First-principles data

When substitutional bromine on the oxygen site (next to 1 Cu) in Sr2CuO3 [Immm] (site fraction 1/15) is calculated with N12, the DOS within ~0.4 eV of E_F is 0.184 states/eV per atom. We ran SevenNet-l3i5 (machine-learned potential) on substitutional lanthanum on the cerium site in CeFe2P2 [I4/mmm] (site fraction 1/5) and found that its ΔE_sub is 0.05 eV. We ran DFT-r2SCAN on La3ZnIn2 [P4/mmm] and found that its DOS within ~0.2 eV of E_F is 0.799 states/eV per atom. We ran DFT (LDA) on the (110) surface of SnSi3C2Ge2 [Fmm2] (12.3 Å thin film) and found that its electron affinity is 4.52 eV. We ran DFT-r2SCAN on a (100) film of Pt4NiCu5 (about 13 Å thick (on the ordered crystal's own axes)) and found that its DOS within ~0.2 eV of E_F is 0.547 states/eV per atom, its spin polarisation in the vicinity of the Fermi level is -24.75 % and its largest local spin magnetic moment μ_spin is 1.009 μB. We ran DFT-HSE06 on TaIrNi4 [F-43m] and found that its bulk modulus K is 275 GPa. When ZrGa2Al3 [C2/c] is calculated with HSE12s, the DOS within ~0.4 eV of E_F is 0.283 states/eV per atom. When TiPd2In [Fm-3m] is calculated with DFT-PBEsol, the elastic constant C44 is 70.37 GPa and the Poisson's ratio (Voigt–Reuss–Hill average) is 0.411. When substitutional magnesium on the silver site in AgNCO [P2_1/m] (site fraction 1/8) is calculated with HSE06+D3(BJ) (remark: doubtful: it includes the strain energy of another functional's geometry), the ΔE_sub is -1.73 eV. We ran HSE06+D3 on Ta3VSe10 [Pm] and found that its atomic volume is 32.3 Å3/atom. We ran DFT (LDA) on NbMoAl2 [P4mm] and found that its atomic volume is 15.8 Å3/atom. When substitutional selenium on the phosphorus site (next to 6 Rh and 3 Ti) in TiRhP [P31m] (site fraction 1/9) is calculated with DFT-PBEsol, the ΔE_sub is 1.49 eV. We ran DFT-PBEsol on the (100) surface of Ca2BiF [P4/nmm] (11.6 Å thin film) and found that its valence band maximum below the vacuum level is 3.05 eV. When the (110) surface of MgIr8 [I4/mmm] (11.5 Å film) is calculated with DFT-HSE06, the WF is 5.45 eV. We ran DFT-r2SCAN on Mg6Ga5N [R-3c] and found that its lattice parameter along the a axis is 6.546 Å and its c-axis length is 34.78 Å. We ran DD-r2SCANH on ordered Si0.5Sn0.5 [P3m1] and found that its calculated width of the largest electronic gap close to E_F is 0.803 eV and its calculated occupied-unoccupied gap is 0.803 eV. We ran DFT-r2SCAN on substitutional vanadium on the tellurium site in TeO3 [P6_322] (site fraction 1/12) and found that its ΔE_sub is -3.15 eV. We ran DFT-r2SCAN on substitutional niobium on the titanium site (next to 6 N) in TiMoCN [P-3m1] (site fraction 1/8) and found that its lattice parameter along the a axis is 2.917 Å, its c-axis length is 11.09 Å, its mean distance between the dopant and its 6 nearest neighbours is 2.209 Å and its relative change in volume per atom is 0.684 %. When W substituting for Zr in ZrTi4Co [P4/mmm] (1 in 4) is calculated with HSE03, the DOS within ~0.4 eV of E_F is 0.846 states/eV per atom, the spin polarisation in the vicinity of the Fermi level is 2.87 %, the net spin magnetic moment per cell is 2.084 μB and the largest local spin magnetic moment μ_spin is 1.533 μB. We ran HSEsol on a neutral sulfur monovacancy (3-fold site) in Rh3S8 [R-3] (33 atoms/cell) and found that its DOS within ~0.4 eV of E_F is 0.194 states/eV per atom. We ran PET-OMat-S (machine-learned potential) on the (001) surface of ScHf4N4 [I4/m] (6.7 Å thin film) and found that its surface energy σ is 1.36 J m-2. We ran r2SCAN+D3(BJ)-ATM on a substitutional vanadium impurity in Ge (site fraction 1/54) (remark: doubtful: the moment doesn't fit the electron count, so bands are partly filled on this k-mesh) and found that its net spin magnetic moment per cell is 2.778 μB and its largest local spin magnetic moment μ_spin is 2.056 μB. We ran DFT-PBEsol on a neutral yttrium-on-zinc antisite defect in Y2FeZnC [P4/mmm] (30 atoms/cell) and found that its DOS within ~0.4 eV of E_F is 0.601 states/eV per atom, its spin polarisation in the vicinity of the Fermi level is 1.30 % and its largest local spin magnetic moment μ_spin is 0.319 μB. When a neutral Ga vacancy in CaRh3Ga2 [P6/mmm] (36-atom cell, from the pure elements) is calculated with r2SCAN+D3(BJ)-ATM, the formation energy E_f is 3.12 eV. When a neutral bismuth monovacancy in a sheet of CaBi2S4 (28-site supercell, all Δμ = 0 relative to the elemental phases) is calculated with DFT-PBEsol (remark: doubtful: a reported test of magnetic order or of stability may not show what is said of it), the formation energy E_f is 2.73 eV. When Mn2Co4PdPtNi8 [I-42m] is calculated with r2SCAN-L, the DOS within ~0.4 eV of E_F is 1.136 states/eV per atom, the spin polarisation in the vicinity of the Fermi level is -42.63 % and the largest local spin magnetic moment μ_spin is 3.274 μB. We ran HSE03+SOC on the (100) surface of ordered WGe0.5Si1.5 [P2_1/m] (9.1 Å thin film) and found that its DOS within ~0.2 eV of E_F is 0.352 states/eV per atom. We ran DFT-r2SCAN on a neutral Ge vacancy (site 9 of 11) in Sn4Ge11Si [P3m1] (48-atom cell) (remark: doubtful: a label or description may not fit the structure that was computed) and found that its DOS within ~0.4 eV of E_F is 0.150 states/eV per atom. When a neutral aluminum monovacancy in RuCoAl [F-43m] (24 atoms/cell) is calculated with DFT-r2SCAN, the DOS within ~0.4 eV of E_F is 0.859 states/eV per atom, the spin polarisation in the vicinity of the Fermi level is -24.90 %, the net spin magnetic moment per cell is 22.5 μB and the largest local spin magnetic moment μ_spin is 1.998 μB. When a neutral magnesium monovacancy in MgYPd2 [P4/mmm] (32-site supercell, all Δμ = 0 relative to the elemental phases) is calculated with PET-MAD-S 1.6 (machine-learned potential), the formation energy E_f is 1.99 eV. We ran EAM (force field) on the (110) surface of Ta8Ni [I4/mmm] (20.2 Å thin film) and found that its surface energy σ is 2.03 J m-2. When HfCoAs [Pnma] is calculated with r2SCAN+rVV10, the DOS within ~0.4 eV of E_F is 0.387 states/eV per atom.